Calculated properties

* monoclinic hafnium(IV) oxide (P21/c, monoclinic), Bi_Hf defect, charge 0, spin 1/2, about C1 symmetry, nucleus: O with 2 Hf at 2.03 to 2.11 Å and 1 Bi at 2.13 Å, 2.13 Å from the atom with the most spin: HSE06 hybrid DFT (remark: this charge is never the stable one) ¹⁷O principal hyperfine coupling constant (smallest in magnitude) -29.5 MHz, ¹⁷O A-tensor eigenvalue of intermediate magnitude -29.7 MHz, ¹⁷O HFC principal value A_ii (greatest in magnitude) -85.1 MHz, A_iso^core(¹⁷O) 15.1 MHz